Q: What does DFT-HSE06 give for O on C's site next to S on C's site in C (Fd-3m)?
A: The net spin moment (charge +2) is 0 μB and the net spin moment (charge +1) is 1 μB.

Task: estimate the DFT-r2SCAN result for dilute-limit Si incorporation in nickel hafnium antimonide Ni2HfSb (#194) (remark: it replaces Sb; with a chemical potential of -0.44 eV for the replaced atom).
Answer: heat of solution from its element -1.19 eV

Q: What does r2SCAN+rVV10 with HSE06 band edges give for Zn-site Al in Se3 Te1 Zn4 (#160) (3a (0, 0, 0))?
A: The transition level above valence band (+1/0) is 1.50 eV and the transition level below conduction band (+1/0) is 0.02 eV.

Q: What does r2SCAN+U give for the (001) surface of NiSn(SO4)2 (C2/m) (ending in half a plane of Sn over O)?
A: The outer atoms move out from slab middle (Sn) is -0.44 Å.

Q: What does r2SCAN+rVV10 give for EuMn2O8 (P-3m1)?
A: The site moments (Eu) is 6.21 μB and the site moments (Mn) is 0.30 μB.

Task: estimate the r2SCAN with HSE06 band edges result for a N antisite on the Al site in Al2 C3 N6 (#167).
Answer: zero phonon line (electron capture at charge 0) 2.15 eV, relaxation energy (electron capture at charge 0) 2.17 eV, mean phonon energy (electron capture at charge 0) 59 meV and classical barrier to nonradiative capture (electron capture at charge 0) 0.00 eV

Task: estimate the DFT-r2SCAN result for the (110) surface plane of scandium iron zinc carbide Sc2FeZnC (#123) (terminated by half a layer of Sc over FeZnC).
Answer: outer atoms move out from slab middle (Sc) -0.13 Å

Task: estimate the r2SCAN with HSE06 band edges result for N on O's site in Sr6Al7O16F (I-42d) (site 16e at 0.04 0.2 0.73).
Answer: emission width at 300 K (hole capture at charge -1) 0.72 eV